DFT results

crystal; space group; system; experiment; functional; remark; surface energy γ [J/m²]
zincblende CdTe(110) slab; F-43m; 11.7 Å thin film; -; RPBE; doubtful: it includes the strain energy of another functional's geometry; 0.13
ordered Hg0.25Mg0.75S0.5Te0.5(11-20) slab; P3m1; 6.5 Å thin film; -; WC; doubtful: it includes the strain energy of another functional's geometry; 0.37
CaPd2Si2(100) slab; I4/mmm; 8.3 Å thin film; -; PBE+D2; doubtful: it includes the strain energy of another functional's geometry; 1.62
ordered Sc0.6Al0.4N(001) slab; Immm; 15.2 Å thin film; -; MACE-MPA-0+D3(BJ) (machine-learned potential); -; 3.14
HfMoC(11-20) slab; P3m1; 4.7 Å thin film; -; MACE-MPA-0 (machine-learned potential); -; 2.53
ordered In0.5Ga0.5As0.5Sb0.5(11-20) slab; P3m1; 8.6 Å thin film; -; r2SCAN; doubtful: it includes the strain energy of another functional's geometry; 0.29
Ga3P2As(11-20) slab; P3m1; 3.9 Å thin film; -; PBEsol; -; 0.64
Ga3AsSb2(100) slab; I-4m2; 8.5 Å thin film; -; PET-OMat-S (machine-learned potential); -; 0.45
K2PdC2(11-20) slab; P-3m1; 10.4 Å thin film; -; PBE; -; 0.32
Li2ClF(110) slab; P4/mmm; 16.5 Å thin film; -; AM05; -; -0.20
zincospiroffite (Zn2Te3O8); -; (001) face, 11.5 Å thin film; -; MACE-MPA-0 (machine-learned potential); -; 0.34
TiSiC2(10-10) slab; P6_3mc; 14.0 Å thin film; -; PBEsol; doubtful: it includes the strain energy of another functional's geometry; 2.09
ScZrCu2(110) slab; P4/mmm; 6.8 Å thin film; -; MACE-MPA-0 (machine-learned potential); -; 1.32
BeGeAs2; R3m; (11-20) surface, 5.7 Å film; -; PBEsol; -; 0.85
hexagonal Ag2O(10-11) slab; -; 12.1 Å thin film; -; r2SCAN+rVV10; -; 0.97
ordered CdS0.5Se0.5(100) slab; P4/nmm; 6.0 Å thin film; -; r2SCAN; -; 0.78
theta-Al2O3(100) slab; -; 17.4 Å thin film; Al2O3 (phase not stated): mean surface energy = 0.905 J/m² (polycrystal); SCAN; doubtful: it includes the strain energy of another functional's geometry; 0.88
ordered Cd0.5Zn0.5S(11-20) slab; P3m1; 9.8 Å thin film; -; PET-OMat-S+D3(BJ) (machine-learned potential); -; 0.49
AlB2-type CaGa2(11-20) slab; -; 6.5 Å thin film; -; PBE; -; 0.94
NbSiC2(11-20) slab; R3m; 8.0 Å thin film; -; PBE; doubtful: it includes the strain energy of another functional's geometry; 1.73
AgHF2; R-3m; (11-20) surface, 7.4 Å film; -; PBEsol; -; 0.19
TiSi(100) slab; Cmmm; 9.1 Å thin film; -; PBEsol; -; 1.77
NbW3Ti2C6(010) slab; C2/m; 9.2 Å thin film; -; PBEsol; -; 3.16
ordered Ba0.5Ca0.5F2(11-20) slab; R-3m; 8.4 Å thin film; -; PW91; doubtful: it includes the strain energy of another functional's geometry; 0.47
c-BN(110) slab; -; 5.1 Å thin film; -; PBEsol; doubtful: it includes the strain energy of another functional's geometry; 3.02
ordered AlIn0.5Ga0.5O3(10-10) slab; P-3m1; 10.9 Å thin film; -; PET-OMAD-S (machine-learned potential); -; 1.16
TiGeSi(001) slab; C2/c; 8.7 Å thin film; -; PBE; -; 1.65
LaSb2(110) slab; Cmce; 9.0 Å thin film; -; PET-OMAD-S (machine-learned potential); -; 0.70
rocksalt ZrN(001) slab; -; 6.9 Å thin film; -; MACE-MPA-0 (machine-learned potential); -; 1.42
hexagonal FeSe(11-20) slab; -; 5.7 Å thin film; -; PBE; -; 0.61
FeAl; Pm-3m; (110) surface, 10.1 Å film; -; LDA (VWN); doubtful: it includes the strain energy of another functional's geometry; 2.53
K2S3(100) slab; Cmc2_1; 14.7 Å thin film; -; PET-MAD-S 1.6 (machine-learned potential); -; 0.29